Computed values

rubidium aluminum silicide (RbAlSi) (space group #187); AM05; effective mass of electrons: 0.28 m_e
half-Heusler TiCoSb (space group F-43m), -0.75% biaxial strain in the (001) plane; DFT (PBEsol) (remark: doubtful); effective mass of electrons: 2.05 m_e
BaCF (space group #12); DFT (r2SCAN); effective mass of electrons: 0.88 m_e
CsKBaMnBr6 (space group P3m1); DFT (PBEsol); effective mass of electrons: 1.88 m_e
Cd3MgS2Te2 (space group #156); hybrid DFT (HSE06); effective mass of electrons: 0.16 m_e
barium titanium nitride (BaTiN2) (space group #129); DFT (LDA) (remark: doubtful); effective mass of electrons: 0.23 m_e
La2YCuO6 (space group P2/m); AM05 (remark: doubtful); effective mass of electrons: 2.92 m_e
AlGa4As2N3 (space group #1); DFT (LDA); effective mass of electrons: 0.10 m_e